| crystal | symmetry | functional | result |
|---|---|---|---|
| YCu3Ti4O12 | Im-3 | r2SCAN+U | volume magnetization μ0M 0.11 T; spin polarisation P(EF) -100 % |
| cubic Co1 Sc2 Zn1 | Fm-3m, No. 225 | r2SCAN | volume magnetization μ0M 0.092 T; spin polarisation P(EF) 21 % |
| Ba2ScF8 | C2/m | r2SCAN | volume magnetization μ0M 0.070 T |
| monoclinic Ca3 Co4 Ga2 | C2/m, No. 12 | r2SCAN | volume magnetization μ0M 0.29 T; spin polarisation P(EF) 17 % |